{"formula": "solid Lu(C10H10F7O2)3(bipy) (C10H10F7O2 has SMILES CC(C)(C)C(=O)C=C([O-])C(F)(F)C(F)(F)C(F)(F)F)", "case": "molecular crystal, space group P21/c, 4 formula units per primitive cell, hypothetical packing copied from the Dy analogue", "xc": "rev-vdW-DF2", "mean Lu-O bond length [Å]": 2.264, "mean Lu-N bond length [Å]": 2.478, "shortest intermolecular d(F···C) [Å]": 3.00, "nearest H–H distance between neighbouring molecules [Å]": 2.18, "shortest intermolecular d(F···H) [Å]": 2.51}